Calculated properties

According to DD-RSH-CAM, substitutional silicon on the oxygen site in MgZnO2 (Pmc21) (ordered alloy structure, 2a position with a local environment of 2 Mg and 2 Zn, site–neighbour distances averaging 1.98 Å) (remark: this charge state isn't settled) has a minimum Si–Zn interatomic distance in charge state -1 of 2.29 Å and a distance of the Si atom from the lattice site, charge -1 of 0.24 Å.